Al1 Ti3 [Fm-3m] by LDA → lowest zone-center optical phonon frequency (negative if imaginary) 171.3 cm⁻¹